Calculated properties

crystal  symmetry  theory  formation energy [eV atom⁻¹]  expt.
InLiTe2  R3m  SevenNet-0 (machine-learned potential)  -0.59  -
PbSiO3  Pm-3m  MACE-MPA-0 (machine-learned potential)  -1.88  PbSiO3 (phase not stated): formation enthalpy = -1147.7 kJ/mol, or -2.379 eV/atom (298 K)
CN2Ta2V  P3m1  GGA-PBEsol  -0.97  -
Hf2NbSi4V  Pmmm  GGA-PBE  -0.34  -